DFT results

orthorhombic RuP2(101)/orthorhombic SiSe2(010); r2SCAN+rVV10; work per unit area to separate the interface into two free surfaces 0.60 J m-2; shortest interatomic distance across the interface 2.53 Å; interfacial dipole 0.65 eV
cubic MgAl2O4(110)/cubic Co3O4(110); r2SCAN+rVV10; work per unit area to separate the interface into two free surfaces 4.85 J m-2; shortest interatomic distance across the interface 1.90 Å; interfacial dipole -0.86 eV
Ir3La/amorphous Al2O3 gate stack; r2SCAN meta-GGA (remark: a learned potential made the glass); work function of the separated electrode 2.514 eV; unrelaxed work of separation 2.009 J m-2
Al(001) on PtSi(011) (MnP structure); r2SCAN+rVV10; film–substrate separation 1.82 Å
orthorhombic perovskite BaTiO3(100)/tetragonal CdZnTe2(001) [zincblende (100)] interface; r2SCAN+rVV10 with HSE06 band edges; valence-band edge of BaTiO3 above that of CdZnTe2 -3.13 eV; conduction-band edge of BaTiO3 above that of CdZnTe2 -1.14 eV
Co(0001) bonded to HfO2(210) (polar orthorhombic hafnia type); r2SCAN+rVV10 with HSE06 band edges; n-type Schottky barrier height 2.64 eV
rhombohedral NaYS2(0001)/trigonal Ag2BaS2(0001) interface; r2SCAN+rVV10 with HSE06 band edges; valence-band edge of NaYS2 above that of Ag2BaS2 -1.04 eV; conduction-band edge of NaYS2 above that of Ag2BaS2 0.15 eV
amorphous Al0.6Hf0.4O1.46N0.16/4H-SiC stack; dielectric-dependent PBE0 (remark: a learned potential made the glass); theoretical E_g,ins 6.114 eV
crystalline Pt3Ta on amorphous ZrO2 with 7 O/nm² between them; r2SCAN meta-GGA (remark: a learned potential made the glass); work function of the separated electrode 5.954 eV; unrelaxed work of separation 3.410 J m-2
hexagonal SrP(10-10)/monoclinic ZrO2(111); r2SCAN+rVV10; work per unit area to separate the interface into two free surfaces 1.12 J m-2; shortest interatomic distance across the interface 2.32 Å; interfacial dipole -1.51 eV
Hf2Pd on β-Ga2O3(001); r2SCAN with HSE06 band edges (remark: this method failed its lab check); n-type Schottky barrier height 0.08 eV; p-type Schottky barrier height 4.11 eV
Pnnm Pd2B(101) on Pnma CaTiO3(010); r2SCAN+rVV10 with HSE06 band edges (remark: this method failed a lab check: a barrier's change between two metals on one substrate); n-type Schottky barrier height 1.29 eV; p-type Schottky barrier height 2.63 eV
amorphous Zr0.8Ta0.2O2.1/WSe2 monolayer stack; r2SCAN with hybrid band edges (remark: a learned potential made the glass; this method failed its lab check); electron barrier height 0.844 eV; hole barrier height 2.943 eV
junction between InP and In0.625Al0.375As0.6875P0.3125, strained to InP (001); HSE06+SOC; conduction-band edge of In0.625Al0.375As0.6875P0.3125 above that of InP 0.180 eV; valence-band edge of InP above that of In0.625Al0.375As0.6875P0.3125 -0.159 eV; theoretical bandgap of InP 1.384 eV; theoretical bandgap of In0.625Al0.375As0.6875P0.3125 1.405 eV
barium metastannate (BaSnO3) in Pm-3m; HSE06 hybrid DFT; theoretical band gap E_g with spin–orbit coupling (SOC) 2.59 eV; vs measured: band gap = 3.1 eV (perovskite)
P-4m2 InGaAs2(001) [zincblende (100)] on F-43m CuBr(100), fit 2; r2SCAN+rVV10 with dielectric-dependent hybrid r2SCAN band edges (remark: not checked against measurements); valence-band edge of InGaAs2 above that of CuBr 0.49 eV; conduction-band edge of InGaAs2 above that of CuBr -1.60 eV
C2/c BeP2(11-1) on R-3m AgScO2(11-20); r2SCAN+rVV10; work per unit area to separate the interface into two free surfaces 1.47 J m-2; shortest interatomic distance across the interface 1.54 Å; interfacial dipole 1.96 eV
Pd3B/3C-SiC(110); r2SCAN meta-GGA; γ_int 0.78 J m-2
TiN(001) bonded to zircon-structured ZrSiO4(101); r2SCAN+rVV10 with HSE06 band edges; n-type Schottky barrier height 2.31 eV
hexagonal WN(10-10)/trigonal Ac2O3(0001) interface; r2SCAN+rVV10 with HSE06 band edges (remark: this method failed a lab check: a barrier's change between two metals on one substrate); n-type Schottky barrier height 2.98 eV; p-type Schottky barrier height 1.90 eV
PtSTe on WTe2; r2SCAN+rVV10 with HSE06 band edges; conduction-band edge of PtSTe above that of WTe2 -0.149 eV
Pd(111) bonded to rock salt-structured MgO(001); r2SCAN+rVV10 with HSE06 band edges; n-type Schottky barrier height 4.24 eV
C2/c Ba2ZnO3(001) on P4mm PbTiO3(100); r2SCAN+rVV10 with HSE06 band edges; valence-band edge of Ba2ZnO3 above that of PbTiO3 -0.86 eV; conduction-band edge of Ba2ZnO3 above that of PbTiO3 0.75 eV
SiC(110) [F-43m]/trigonal MgI2(0001); r2SCAN+rVV10; work per unit area to separate the interface into two free surfaces 0.24 J m-2; shortest interatomic distance across the interface 3.49 Å; interfacial dipole 0.31 eV